Computed values

monoclinic Nb₂CrMn₃Ni₆ (space group C2/m), in the unit cell of Nb₂CrMn₃Ru₆ / HSE06 / electronic DOS in a window of about ±0.4 eV centered on the Fermi energy 0.348 states/eV per atom / spin polarisation in the vicinity of the Fermi level 49.46 % / highest spin magnetic moment among all atomic sites 4.163 Bohr magnetons
Hf4TiNbN6 (space group P3m1), +5.4% shear strain between [0001] and [1-100] / LDA / electronic DOS in a window of about ±0.4 eV centered on the Fermi energy 0.341 states/eV per atom / ΔE vs. the undeformed cell 23.46 meV per atom / τ 13.09 GPa
In5GaP2As4 (space group P4mm), at 3 GPa / r2SCAN / electronic DOS in a window of about ±0.4 eV centered on the Fermi energy 0.439 states/eV per atom
hexagonal Cr₃GaC₂ (space group P6₃/mmc), -0.5% [11-20] uniaxial strain / HSEsol / electronic DOS in a window of about ±0.4 eV centered on the Fermi energy 0.269 states/eV per atom / spin polarisation in the vicinity of the Fermi level 25.31 % / highest spin magnetic moment among all atomic sites 2.118 Bohr magnetons
trigonal Nb₂Re₂S₅Te₃ (space group P3m1), +2% biaxial strain in (0001), no Poisson relaxation / BEEF-vdW / electronic DOS in a window of about ±0.4 eV centered on the Fermi energy 0.801 states/eV per atom / ΔE vs. the undeformed cell 6.023 meV per atom / average in-plane stress (tensile positive) 2.108 GPa
monoclinic Li₂GaMnSe₄ (space group P2/m), FM spin arrangement / N12 / electronic DOS in a window of about ±0.4 eV centered on the Fermi energy 0.378 states/eV per atom / spin polarisation in the vicinity of the Fermi level -0.56 % / highest spin magnetic moment among all atomic sites 3.256 Bohr magnetons
orthorhombic Pt₂Al (space group Pmma), -2% (100) biaxial strain / rMS-RPBEl / electronic DOS in a window of about ±0.4 eV centered on the Fermi energy 0.239 states/eV per atom
cubic HfV (space group Pm-3m), spin arrangement: tetrahedral / PBEsol / electronic DOS in a window of about ±0.4 eV centered on the Fermi energy 1.290 states/eV per atom / highest spin magnetic moment among all atomic sites 1.581 Bohr magnetons / energy with respect to the calculation started from parallel spins -84.24 meV per V atom
tetragonal UNi₂B₂C (space group I4/mmm), +0.75% [110] uniaxial strain / PBEsol+SOC / electronic DOS in a window of about ±0.4 eV centered on the Fermi energy 1.052 states/eV per atom / highest spin magnetic moment among all atomic sites 0.635 Bohr magnetons / magnitude of the largest atomic orbital magnetic moment 0.582 Bohr magnetons
TiCu3 (space group Pmmn) / BEEF-vdW / electronic DOS in a window of about ±0.4 eV centered on the Fermi energy 0.648 states/eV per atom
monoclinic Ge₅Si₄C₃ (space group Pm), [001]–[010] shear strain: +1.8% / LDA / electronic DOS in a window of about ±0.4 eV centered on the Fermi energy 0.095 states/eV per atom
orthorhombic Fe₂CoPt₃ (space group Cmmm) / vdW-DF2 / electronic DOS in a window of about ±0.4 eV centered on the Fermi energy 0.975 states/eV per atom / spin polarisation in the vicinity of the Fermi level -41.62 % / highest spin magnetic moment among all atomic sites 2.887 Bohr magnetons
orthorhombic VWB₄ (space group Pmma) / r2SCAN / electronic DOS in a window of about ±0.4 eV centered on the Fermi energy 0.427 states/eV per atom / arithmetic mean of the Voigt and Reuss shear moduli 190.4 GPa / Hill-averaged Young's modulus 475.9 GPa / VRH Poisson's ratio 0.250 / polycrystalline longitudinal elastic wave velocity v_l 7.840 km/s / aggregate shear-wave velocity V_S 4.527 km/s
trigonal Fe₉Al₂Si (space group P-3m1) / PBEsol / electronic DOS in a window of about ±0.4 eV centered on the Fermi energy 0.744 states/eV per atom / spin polarisation in the vicinity of the Fermi level -29.59 % / highest spin magnetic moment among all atomic sites 2.273 Bohr magnetons
trigonal Nb₁₀Pb₇ (space group P-31m) / HSE06 / electronic DOS in a window of about ±0.4 eV centered on the Fermi energy 0.478 states/eV per atom / arithmetic mean of the Voigt and Reuss shear moduli 49.67 GPa / Hill-averaged Young's modulus 130.7 GPa / stiffness matrix element C11 193.8 GPa / stiffness matrix element C12 108.2 GPa / stiffness matrix element C13 79.58 GPa
V2W4C3N3 (space group P3m1) / PBEsol+SOC / electronic DOS in a window of about ±0.4 eV centered on the Fermi energy 0.312 states/eV per atom
orthorhombic CoGe₂ (space group Cmce), +3% (100) biaxial strain / PBEsol / electronic DOS in a window of about ±0.4 eV centered on the Fermi energy 0.496 states/eV per atom / ΔE vs. the undeformed cell 19.25 meV per atom / average in-plane stress (tensile positive) 7.119 GPa
tetragonal Hf₄CB (space group I4₁md) / LDA / electronic DOS in a window of about ±0.4 eV centered on the Fermi energy 0.756 states/eV per atom
hexagonal Y₃IrCuNiAl₃ (space group P-62c) / PBEsol / electronic DOS in a window of about ±0.4 eV centered on the Fermi energy 0.789 states/eV per atom / total-energy difference E − E(ordered P-6) 3.838 meV per atom
Pb3FeNb2O9 (space group P-3m1) / PBEsol / electronic DOS in a window of about ±0.4 eV centered on the Fermi energy 0.196 states/eV per atom / spin polarisation in the vicinity of the Fermi level -88.59 % / highest spin magnetic moment among all atomic sites 3.595 Bohr magnetons
trigonal WMo₂TiSe₈ (space group P3m1) / rVV10 / electronic DOS in a window of about ±0.4 eV centered on the Fermi energy 0.198 states/eV per atom
SnMo3S6Te2 (space group P3m1) / r²SCAN+D3(BJ) / electronic DOS in a window of about ±0.4 eV centered on the Fermi energy 0.099 states/eV per atom
Nb3W4Mo (space group P4/mmm) / PBEsol / electronic DOS in a window of about ±0.4 eV centered on the Fermi energy 0.521 states/eV per atom
trigonal Hf₉Ta₂NbO₃ (space group P-3m1), uniaxial [0001] strain of -2.25%, laterally clamped / PBEsol / electronic DOS in a window of about ±0.4 eV centered on the Fermi energy 0.671 states/eV per atom / ΔE vs. the undeformed cell 8.969 meV per atom / uniaxial tensile stress (negative in compression) -7.367 GPa